With r²SCAN, we obtain for Hg2ZnSeTe2 (space group Imm2) (at 6 GPa) a distance from Se to its farthest first-shell neighbor of 2.612 angstrom and a change in cell volume of -9.648 %.

With r2SCAN+rVV10, we obtain for Ge2TeSe4S2 (space group C2, monoclinic) (-1% uniaxial deformation along [010]) a distance from Se to its farthest first-shell neighbor of 2.772 angstrom and an average lateral strain of 0.325 %.

Calculations on Cu2CdGeSe3Te (space group Cm, monoclinic) (-0.5% uniaxial deformation along [010]) with r²SCAN yield a distance from Se to its farthest first-shell neighbor of 2.678 angstrom and an average lateral strain of 0.165 %.

Calculations on InSbSe3 (space group Cmc2_1, orthorhombic) (+3% uniaxial deformation along [100]) with r2SCAN+D3(BJ) yield a distance from Se to its farthest first-shell neighbor of 3.070 angstrom and an average lateral strain of -1.261 %.

With HSE, we obtain for Cd3Zn2Se4Te (space group Cm, monoclinic) (4 GPa) a distance from Se to its farthest first-shell neighbor of 2.620 angstrom and a change in cell volume of -6.481 %.

With r2SCAN+rVV10, we obtain for Sc3BiSeTe5 (space group Cm, monoclinic) (ε_biax = +1% in the (100) plane) a distance from Se to its farthest first-shell neighbor of 3.352 angstrom and a relative change in the (100) interplanar spacing of -0.707 %.

With r²SCAN, we obtain for Ag2HgGeSe2Te2 (space group Fmm2) (+3% uniaxial strain along [100]) a distance from Se to its farthest first-shell neighbor of 2.893 angstrom and an average lateral strain of -1.090 %.

With rVV10, we obtain for Sn2TaSe4Te2 (space group C2/m) (-1% biaxial strain in the (001) plane) a distance from Se to its farthest first-shell neighbor of 2.858 angstrom and a relative change in the (001) interplanar spacing of 1.083 %.

Calculations on Te3SeO8 (space group C2, monoclinic) (4 GPa) with HSE yield a distance from Se to its farthest first-shell neighbor of 1.679 angstrom and a change in cell volume of -9.237 %.

Calculations on GaPSSe3 (space group P1) (+0.5% biaxial strain in the (001) plane) with r²SCAN yield a distance from Se to its farthest first-shell neighbor of 2.429 angstrom and a relative change in the (001) interplanar spacing of -0.540 %.

Calculations on Mg2ZnCdSe4 (space group Cm) (+2% biaxial strain in the (010) plane) with r²SCAN yield a distance from Se to its farthest first-shell neighbor of 2.682 angstrom and a relative change in the (010) interplanar spacing of -1.642 %.

Calculations on the yttrium gallium selenide Y3GaSe2 (space group Immm, orthorhombic) (ε_biax = +2% in the (001) plane) with r²SCAN yield a distance from Se to its farthest first-shell neighbor of 2.969 angstrom and a relative change in the (001) interplanar spacing of -1.371 %.

Calculations on LiCdInSe3 (space group Cm) (+1.2% biaxial strain in the (001) plane) with r²SCAN yield a distance from Se to its farthest first-shell neighbor of 2.703 angstrom and a relative change in the (001) interplanar spacing of -1.359 %.

With r2SCAN+D3(BJ), we obtain for the zirconium selenide ZrSe3 (space group P2_1/m, monoclinic) (+1% uniaxial deformation along [010]) a distance from Se to its farthest first-shell neighbor of 2.882 angstrom and an average lateral strain of -0.229 %.

Calculations on Hg2Cd2Se3Te (space group Pm, monoclinic) (ε_biax = -0.75% in the (100) plane) with r²SCAN yield a distance from Se to its farthest first-shell neighbor of 2.695 angstrom and a relative change in the (100) interplanar spacing of 0.649 %.

With r2SCAN+D3(BJ), we obtain for Se (space group C2/m) (at 1 GPa) a distance from Se to its farthest first-shell neighbor of 2.158 angstrom and a change in cell volume of -6.028 %.

Calculations on the sodium strontium lanthanum selenide NaSr2LaSe4 (space group P2/m, monoclinic) (ε_biax = -1% in the (001) plane) with r²SCAN yield a distance from Se to its farthest first-shell neighbor of 3.140 angstrom and a relative change in the (001) interplanar spacing of 0.787 %.

With HSE, we obtain for YHOSe (space group P2_1/m, monoclinic) (ε_biax = -3% in the (001) plane) a distance from Se to its farthest first-shell neighbor of 2.996 angstrom and a relative change in the (001) interplanar spacing of 2.668 %.

With HSE, we obtain for Cu2CdSiSe4 (space group Pmn21) (+2% uniaxial strain along [010]) a distance from Se to its farthest first-shell neighbor of 2.684 angstrom and an average lateral strain of -0.574 %.

With r2SCAN+D3(BJ), we obtain for ScSb2Se2S2Br (space group C2/m) (+1% uniaxial strain along [010]) a distance from Se to its farthest first-shell neighbor of 2.696 angstrom and an average lateral strain of -0.424 %.

With r²SCAN, we obtain for BaScAgS2Se (space group Cmcm, orthorhombic) (2 GPa) a distance from Se to its farthest first-shell neighbor of 2.759 angstrom and a change in cell volume of -3.382 %.

With r²SCAN, we obtain for MgZn3S3Se (space group Amm2, orthorhombic) (ε_biax = -1% in the (001) plane) a distance from Se to its farthest first-shell neighbor of 2.453 angstrom and a relative change in the (001) interplanar spacing of 1.224 %.

Calculations on Cs2KRbAu4Se4 (space group Imm2) (+2% uniaxial strain along [100]) with r²SCAN yield a distance from Se to its farthest first-shell neighbor of 2.440 angstrom and an average lateral strain of -0.092 %.

Calculations on MgZnSSe (space group Pmm2, orthorhombic) with r²SCAN yield a distance from Se to its farthest first-shell neighbor of 2.540 angstrom.